Al$_3$NiY [#62] was studied in DFT-r2SCAN, where its volume equals 17.3 Å³/atom.